Calculated properties

With HSE06, we obtain for substitutional C on the Al site in GaAlSb$_2$ (#115) (an ordered alloy, with the pure elements as reservoirs) (remark: not checked against measurements) a formation energy (E$_F$ = E$_g$/2) of 4.72 eV, an equilibrium charge state for a mid-gap Fermi level of 1 e, a formation energy (charge +1, Fermi level at VBM) of 4.17 eV, a formation energy (charge 0, Fermi level at VBM) of 4.90 eV and a formation energy (charge -1, Fermi level at VBM) of 5.92 eV.
Calculations on La on In's site in InAlP2 (P-4m2) (with the pure elements as reservoirs) with rev-vdW-DF2 with HSE06 band edges (remark: not checked against measurements) yield a formation energy (E$_F$ = E$_g$/2) of -0.47 eV and an equilibrium charge state for a mid-gap Fermi level of 0.00 e.